Ti2SiGe [P-6m2], (11-20) surface, 3.5 Å film
functional: DFT (LDA)
computed electronic band gap: 0.00 eV

trigonal ordered Hf0.5Ti0.5Se2 [P-3m1], neutral vacant Ti site, 24 atoms per supercell
functional: r2SCAN+D3(BJ)
near-Fermi-level density of states (DOS, window half-width ≈ 0.4 eV): 0.358 states/eV per atom

ZrO2 [P42/nmc], (100) surface, 5.4 Å film
functional: HSE06@PBE
computed electronic band gap: 4.41 eV
measured: bulk ZrO2 (tetragonal, P42/nmc): band gap = 5.8 eV

orthorhombic Ni1 Pd1 (100) surface [Pmmn], 9.4 Å thick layer
functional: DFT-PBE
electron work function: 4.58 eV

trigonal ordered CdS0.75Se0.25 [P3m1], neutral vacant S site (site 3 of 3), 32 atoms per supercell
functional: PBE0@PBE
computed largest eigenvalue gap in the neighborhood of the Fermi level: 2.759 eV
computed energy separation between the highest filled and lowest empty states: 2.759 eV

tetragonal Al4 Ni1 Zn1 [I422], Fe incorporated on the Ni sublattice, site fraction 1/4
functional: DFT (LDA)
remark: doubtful: it includes the strain energy of another functional's geometry
substitution energy: 0.58 eV

rhombohedral ordered InGa0.5Al0.5O3 [R3], Pb incorporated on the In sublattice (site 2 of 2), site fraction 1/8
functional: PBE+D3
remark: doubtful
net magnetic moment of the simulation cell (spin only): 0.926 μB

SnGe4SeTe4 [R3m], (11-20) surface, 4.2 Å film
functional: HSE03
computed Eg^dir: 1.221 eV